crystal; space group; functional; maximum magnetic moment on an individual atom [Bohr magnetons]; spontaneous magnetization [T]; modulus of the electron spin polarization P(E_F) [%]; FM stabilisation energy against the most favourable competing order [meV per magnetic atom]
CaYMn2O6; Pmn21; DFT-r2SCAN; 2.98; 0.76; 100; 23